First-principles data

TiZrS₆ (No. 6)
functional: r2SCAN+rVV10
lattice thermal conductivity in r2SCAN with dispersion forces at 300 K in the best direction: 11.2 W/(m K)

SiSe (silicon monoselenide) (No. 36)
functional: r2SCAN+D4
lattice thermal conductivity in r2SCAN with dispersion forces at 300 K in the best direction: 15.1 W/(m K)

Sn₂BNSe₂ (No. 4), temperature: 300
functional: r2SCAN+rVV10
lattice thermal conductivity in r2SCAN with dispersion forces at 300 K in the best direction: 13.2 W/(m K)
mean lattice thermal conductivity with one isotope of each element at 300 K by the Boltzmann equation in r2SCAN: 10.52 W/(m K)
share of the heat-carrying phonons' scattering that is by four-phonon collisions at 300 K by the Boltzmann equation in r2SCAN: 11.3 %
free path beyond which half of the heat is carried at 300 K by the Boltzmann equation in r2SCAN: 26.6 nm

ThOBr₂ (No. 160), temperature: 300
functional: r2SCAN+rVV10
lattice thermal conductivity in r2SCAN with dispersion forces at 300 K in the best direction: 6.8 W/(m K)
mean lattice thermal conductivity with one isotope of each element at 300 K by the Boltzmann equation in r2SCAN: 5.08 W/(m K)
share of the heat-carrying phonons' scattering that is by four-phonon collisions at 300 K by the Boltzmann equation in r2SCAN: 8.0 %
free path beyond which half of the heat is carried at 300 K by the Boltzmann equation in r2SCAN: 39.4 nm
lattice thermal conductivity along a at 300 K by the Boltzmann equation in r2SCAN: 6.79 W/(m K)
lattice thermal conductivity along b at 300 K by the Boltzmann equation in r2SCAN: 6.79 W/(m K)

WSeS (tungsten sulfoselenide) (No. 164), temperature: 300
functional: r2SCAN+D4
lattice thermal conductivity in r2SCAN with dispersion forces at 300 K in the best direction: 109.4 W/(m K)
mean lattice thermal conductivity with one isotope of each element at 300 K by the Boltzmann equation in r2SCAN: 90.71 W/(m K)
share of the heat-carrying phonons' scattering that is by four-phonon collisions at 300 K by the Boltzmann equation in r2SCAN: 4.0 %
free path beyond which half of the heat is carried at 300 K by the Boltzmann equation in r2SCAN: 305.5 nm
lattice thermal conductivity along a at 300 K by the Boltzmann equation in r2SCAN: 109.41 W/(m K)
lattice thermal conductivity along b at 300 K by the Boltzmann equation in r2SCAN: 109.41 W/(m K)

AlSiSe (No. 166), temperature: 300
functional: r2SCAN+rVV10
lattice thermal conductivity in r2SCAN with dispersion forces at 300 K in the best direction: 37.4 W/(m K)
mean lattice thermal conductivity with one isotope of each element at 300 K by the Boltzmann equation in r2SCAN: 28.44 W/(m K)
share of the heat-carrying phonons' scattering that is by four-phonon collisions at 300 K by the Boltzmann equation in r2SCAN: 7.4 %
free path beyond which half of the heat is carried at 300 K by the Boltzmann equation in r2SCAN: 92.5 nm
lattice thermal conductivity along a at 300 K by the Boltzmann equation in r2SCAN: 37.43 W/(m K)
lattice thermal conductivity along b at 300 K by the Boltzmann equation in r2SCAN: 37.43 W/(m K)

LaHBr2 (R3m), temperature: 300
functional: r2SCAN+rVV10
lattice thermal conductivity in r2SCAN with dispersion forces at 300 K in the best direction: 9.1 W/(m K)
mean lattice thermal conductivity with one isotope of each element at 300 K by the Boltzmann equation in r2SCAN: 6.61 W/(m K)
share of the heat-carrying phonons' scattering that is by four-phonon collisions at 300 K by the Boltzmann equation in r2SCAN: 10.0 %
free path beyond which half of the heat is carried at 300 K by the Boltzmann equation in r2SCAN: 37.5 nm
lattice thermal conductivity along a at 300 K by the Boltzmann equation in r2SCAN: 9.11 W/(m K)
lattice thermal conductivity along b at 300 K by the Boltzmann equation in r2SCAN: 9.11 W/(m K)